Relaxed structures from a DFT study of Pd on Ge's site in Ge (Fd-3m)

They can include metastable forms and reference structures, such as a clean host or a free molecule. Learned potentials proposed many of the starting structures, and made any amorphous part.

A periodic cell (Ge255Pd, charge -1, net moment 1 μB), relaxed in r2SCAN:
256
Lattice="-11.352 11.352 11.352 11.352 -11.352 11.352 11.352 11.352 -11.352" pbc="T T T"
Ge 11.303 11.374 -8.581
Ge 9.932 9.937 -7.116
Ge 14.19 5.675 -5.675
Ge 11.348 8.516 -5.689
Ge 8.512 11.35 -5.693
Ge 7.101 4.257 -4.257
Ge 12.77 4.257 -4.256
Ge 4.258 7.096 -4.252
Ge 9.935 7.097 -4.262
Ge 7.097 9.936 -4.264
Ge 2.802 2.822 -2.766
Ge 8.514 2.836 -2.835
Ge 14.188 2.84 -2.835
Ge 5.688 5.679 -2.84
Ge 11.352 5.678 -2.839
Ge 2.841 8.527 -2.84
Ge 8.52 8.519 -2.844
Ge 5.681 11.358 -2.844
Ge 2.84 14.19 -2.839
Ge 7.095 1.419 -1.415
Ge 12.77 1.417 -1.418
Ge 4.266 4.276 -1.42
Ge 9.933 4.259 -1.418
Ge 15.608 4.257 -1.415
Ge 1.438 7.104 -1.42
Ge 7.104 7.105 -1.421
Ge 12.77 7.103 -1.424
Ge 4.267 9.943 -1.421
Ge 9.939 9.942 -1.426
Ge 1.42 12.771 -1.418
Ge 7.103 12.778 -1.426
Ge 4.265 15.608 -1.424
Ge 1.419 18.447 -1.415
Ge 1.368 1.47 -1.265
Ge 5.674 2.842 0
Ge 11.351 2.838 0.002
Ge 17.029 2.834 0
Ge 8.517 5.682 0.002
Ge 14.188 5.683 -0.003
Ge 2.947 5.786 0
Ge 0.003 8.512 0
Ge 11.353 8.522 -0.001
Ge 5.727 8.565 -0.002
Ge 2.843 11.356 0.002
Ge 8.536 11.375 -0.003
Ge -0.001 14.19 0.002
Ge 5.683 14.191 -0.001
Ge 2.844 17.026 -0.003
Pd -0.001 2.839 0.173
Ge 21.205 1.34 1.247
Ge 1.498 4.336 1.247
Ge 1.418 -1.418 1.42
Ge 4.255 1.42 1.42
Ge 9.932 1.414 1.419
Ge 15.606 1.416 1.417
Ge 7.096 4.26 1.417
Ge 12.77 4.262 1.419
Ge -1.419 7.094 1.42
Ge 9.936 7.103 1.421
Ge 4.332 7.17 1.428
Ge 1.421 9.935 1.417
Ge 7.13 9.969 1.422
Ge 4.264 12.774 1.421
Ge 1.424 15.609 1.419
Ge 8.516 -2.844 2.844
Ge 5.679 0.002 2.834
Ge 11.351 -0.006 2.841
Ge 17.015 -0.012 2.84
Ge 8.514 2.837 2.835
Ge 14.189 2.839 2.835
Ge 19.887 2.79 2.771
Ge 2.816 2.886 2.771
Ge 0.048 5.654 2.771
Ge 5.688 5.688 2.84
Ge 11.352 5.682 2.841
Ge 17.024 5.674 2.834
Ge 2.849 8.526 2.84
Ge 8.523 8.526 2.845
Ge -0.001 11.353 2.835
Ge 5.687 11.362 2.845
Ge 2.843 14.19 2.841
Ge 0 17.027 2.835
Ge 2.835 19.863 2.834
Ge 4.256 -1.418 4.248
Ge 1.399 1.438 4.183
Ge 18.45 1.419 4.236
Ge -1.4 4.238 4.182
Ge 4.253 4.257 4.236
Ge 1.419 7.091 4.236
Ge 7.1 -4.262 4.27
Ge 12.766 -4.265 4.274
Ge 9.934 -1.427 4.266
Ge 15.598 -1.424 4.26
Ge 7.097 1.417 4.255
Ge 12.769 1.421 4.254
Ge 9.933 4.255 4.254
Ge 15.606 4.258 4.255
Ge 7.104 7.1 4.26
Ge 12.769 7.103 4.266
Ge -1.421 9.935 4.255
Ge 4.261 9.943 4.26
Ge 9.937 9.941 4.274
Ge -4.265 12.773 4.266
Ge 1.417 12.772 4.254
Ge 7.103 12.775 4.274
Ge -1.418 15.608 4.254
Ge 4.264 15.607 4.266
Ge -4.262 18.437 4.26
Ge 1.42 18.444 4.255
Ge 2.818 0.019 5.63
Ge -0.001 2.838 5.64
Ge -2.82 5.657 5.63
Ge 8.518 -5.68 5.701
Ge 14.18 -5.686 5.702
Ge 5.673 -2.836 5.675
Ge 11.349 -2.848 5.695
Ge 17.025 -2.84 5.676
Ge 8.515 0 5.677
Ge 14.185 0.003 5.675
Ge 5.674 2.842 5.664
Ge 11.351 2.838 5.675
Ge 17.029 2.834 5.664
Ge 2.839 5.677 5.659
Ge 8.518 5.673 5.675
Ge 14.188 5.676 5.677
Ge -5.674 8.512 5.675
Ge 0.003 8.512 5.663
Ge 5.678 8.516 5.676
Ge 11.354 8.524 5.695
Ge -2.839 11.353 5.677
Ge 2.835 11.356 5.675
Ge 8.523 11.362 5.702
Ge -5.686 14.187 5.694
Ge -0.001 14.19 5.675
Ge 5.685 14.193 5.694
Ge -2.836 17.024 5.675
Ge 7.111 -7.104 7.13
Ge 12.766 -7.099 7.142
Ge 4.255 -4.256 7.095
Ge 9.941 -4.274 7.13
Ge 1.418 -1.407 7.07
Ge 7.093 -1.418 7.095
Ge 12.77 -1.413 7.095
Ge -1.416 1.423 7.071
Ge 4.245 1.42 7.07
Ge 9.933 1.419 7.096
Ge 15.611 1.421 7.09
Ge -4.246 4.256 7.07
Ge 1.415 4.253 7.071
Ge 7.092 4.255 7.09
Ge 12.77 4.257 7.096
Ge -7.094 7.094 7.095
Ge -1.419 7.083 7.07
Ge 4.254 7.092 7.088
Ge 9.933 7.089 7.095
Ge -4.257 9.932 7.095
Ge 1.416 9.931 7.09
Ge 7.093 9.932 7.1
Ge -7.112 12.78 7.13
Ge -1.419 12.771 7.096
Ge 4.25 12.771 7.095
Ge 5.675 -5.673 8.519
Ge 2.833 -2.827 8.502
Ge 8.51 -2.837 8.519
Ge 0 0.006 8.498
Ge 5.665 0.004 8.502
Ge 11.35 0.001 8.517
Ge -2.833 2.839 8.498
Ge 2.832 2.837 8.498
Ge 8.511 2.838 8.513
Ge -5.666 5.672 8.502
Ge -0.001 5.67 8.498
Ge 5.67 5.67 8.508
Ge 11.353 5.675 8.517
Ge -8.511 8.513 8.519
Ge -2.834 8.503 8.502
Ge 2.831 8.508 8.508
Ge 8.51 8.501 8.512
Ge -5.676 11.349 8.519
Ge -0.001 11.35 8.513
Ge 5.663 11.349 8.512
Ge 8.548 -8.499 8.585
Ge 11.336 -5.711 8.586
Ge 7.08 -4.243 9.937
Ge 4.246 -1.409 9.928
Ge 9.932 -1.419 9.937
Ge 1.415 1.422 9.924
Ge 7.086 1.42 9.928
Ge -1.416 4.253 9.924
Ge 4.248 4.25 9.926
Ge 9.931 4.257 9.934
Ge -4.247 7.085 9.928
Ge 1.412 7.086 9.926
Ge 7.084 7.085 9.931
Ge -7.082 9.919 9.937
Ge -1.419 9.925 9.928
Ge 4.247 9.923 9.931
Ge 9.914 9.923 9.932
Ge 7.085 12.752 9.932
Ge 9.982 -7.145 10.086
Ge 8.507 0.002 11.349
Ge 2.814 5.653 11.349
Ge -2.837 11.345 11.349
Ge 8.499 -5.662 11.354
Ge 5.662 -2.825 11.353
Ge 2.83 0.008 11.351
Ge -0.001 2.838 11.35
Ge 5.668 2.837 11.351
Ge -2.831 5.668 11.351
Ge 8.508 5.672 11.354
Ge -5.663 8.501 11.353
Ge -0.002 8.506 11.351
Ge 5.624 8.463 11.35
Ge 11.348 8.516 11.352
Ge 8.403 11.242 11.352
Ge -8.501 11.338 11.354
Ge 2.834 11.346 11.354
Ge 7.096 -7.096 12.772
Ge 4.252 -4.252 12.774
Ge 1.416 -1.412 12.776
Ge 7.089 -1.415 12.774
Ge -1.409 1.43 12.778
Ge 4.25 1.421 12.776
Ge 9.927 1.419 12.771
Ge 1.408 4.246 12.778
Ge -4.251 4.255 12.776
Ge 7.087 4.254 12.773
Ge -7.09 7.091 12.773
Ge -1.417 7.088 12.776
Ge 4.221 7.059 12.774
Ge 9.929 7.093 12.769
Ge -4.254 9.928 12.773
Ge 1.415 9.925 12.773
Ge 7.019 9.857 12.78
Ge 2.835 -2.832 14.196
Ge 8.516 -2.835 14.186
Ge 0.002 0.006 14.202
Ge 5.67 0.003 14.196
Ge -2.833 2.841 14.202
Ge 2.831 2.835 14.202
Ge 8.508 2.838 14.193
Ge -5.671 5.673 14.196
Ge -0.003 5.67 14.202
Ge 5.664 5.666 14.197
Ge 2.828 8.502 14.197
Ge 8.502 8.502 14.192
Ge 7.095 -4.258 15.6
Ge 4.251 -1.414 15.622
Ge 1.415 1.423 15.631
Ge -1.416 4.253 15.631
Ge 4.248 4.253 15.626
Ge 2.833 0.004 17.053
Ge -0.001 2.838 17.062
Ge 1.409 -1.402 18.482
Ge -1.415 1.423 18.494
Ge 0.015 0.035 19.938
